DFT results

## hexagonal AgF (space group #194)
r2SCAN results
in-plane (ab) hole effective mass: 8.1 m_e
c-axis hole mass m<sub>h</sub>,c: 0.78 m_e

## Ti4FeZn3 (space group P4/mmm)
r2SCAN results
electronic density of states at the Fermi level N(E<sub>F</sub>): 0.36 per eV per atom

## triclinic C<sub>13</sub>H<sub>13</sub>N<sub>3</sub>O<sub>3</sub> (space group #2)
r²SCAN+rVV10 results
electron effective mass m*: 8.50 m_e

## RbAuThTe3 (space group Cmcm)
r²SCAN+rVV10 results
occupation n_4p per Rb atom: 6.0
VBM-referenced center of mass of the occupied Rb 4p partial DOS: -11.35 eV
occupation n_5d per Au atom: 9.7
VBM-referenced center of mass of the occupied Au 5d partial DOS: -3.97 eV
occupation n_6d per Th atom: 2.5
occupation n_5f per Th atom: 0.6

## monoclinic EuGdLiS<sub>3</sub> (space group #12)
r2SCAN results
occupation n_5d per Eu atom: 1.4
occupation n_4f per Eu atom: 6.9
band center ε_4f − E<sub>F</sub> of occupied Eu states: -0.15 eV
occupation n_5d per Gd atom: 1.9
occupation n_4f per Gd atom: 7.1
band center ε_4f − E<sub>F</sub> of occupied Gd states: -5.99 eV

## monoclinic F<sub>3</sub>Nb<sub>2</sub>O<sub>2</sub> (space group #15)
r2SCAN results
enthalpy of formation: -3.03 eV per atom

## orthorhombic CNRbS (space group #62)
r²SCAN+rVV10 results
energy separation ΔE to the next valence band: 0.00 eV

## hexagonal AgRbS (space group #194)
r²SCAN+rVV10 results
electron DOS mass m<sub>de</sub>: 0.17 m_e
effective DOS N<sub>c</sub> (T = 300 K): 1.8e+18 cm^-3
energy distance from the lowest conduction band to the next: 1.09 eV
m<sub>h</sub>*: 0.48 m_e
density of states effective mass of holes: 1.4 m_e
N<sub>V</sub> (300 K): 4e+19 cm^-3

## orthorhombic CuF<sub>7</sub>P (space group #74)
r2SCAN results
theoretical smallest direct gap: 1.64 eV

## orthorhombic AuPSb<sub>2</sub> (space group #25)
r2SCAN results
average partial charge on gold by Bader partitioning: -0.56 e
average partial charge on antimony by Bader partitioning: 0.62 e
average partial charge on phosphorus by Bader partitioning: -0.68 e

## cubic perovskite BaGeO<sub>3</sub>
r2SCAN results
electronic density of states at the Fermi level N(E<sub>F</sub>): 0.007 per eV per atom

## hexagonal B<sub>6</sub>Ti<sub>2</sub>W (space group #191)
r2SCAN results
CIE 1976 lightness: 80
a*: 1
color parameter b*: 10
C*<sub>ab</sub>: 10

## tetragonal BLaNPd (space group #129)
r2SCAN results
EFG V<sub>zz</sub> (La): -7.62 ×10²¹ V/m²
electric field gradient asymmetry η at the lanthanum nucleus: 0.00
La quadrupolar coupling magnitude: 38.0 MHz
highest La NQR frequency: 8.14 MHz
EFG V<sub>zz</sub> (B): -2.13 ×10²¹ V/m²
electric field gradient asymmetry η at the boron nucleus: 0.00

## monoclinic F<sub>7</sub>Fr<sub>3</sub>Nb (space group #8)
r2SCAN results
energy above the hull (EAH): 30 meV per atom
calculated density: 5.72 g/cm^3
E<sub>form</sub> (SOC): -3.123 eV per atom

## orthorhombic F<sub>2</sub>Se<sub>3</sub>SnSr<sub>2</sub> (space group #62), 119Sn Mössbauer spectrum
r2SCAN results
Sn IS vs. CaSnO<sub>3</sub> or SnO<sub>2</sub>: 1.58 mm/s
tin quadrupole splitting Δ: 1.13 mm/s
EFG V<sub>zz</sub> (Sn): -13.3 ×10²¹ V/m²
electric field gradient asymmetry η at the tin nucleus: 0.42

## Na3Tm3ZrS8 (space group R-3m)
r2SCAN results
nearest-neighbour Zr–S distance: 2.59 Å
nearest-neighbour Tm–S distance: 2.69 Å
nearest-neighbour Na–S distance: 2.89 Å